1. the reaction Co(EtCp)* + H* → Co* + EtCpH* on Co/Si-terminated CoSi2(110), EtCpH: 1-ethylcyclopentadiene: optB88-vdW//rev-vdW-DF2 (remark: this method puts whole depositions too far uphill) reaction energy (each species adsorbed separately) -0.50 eV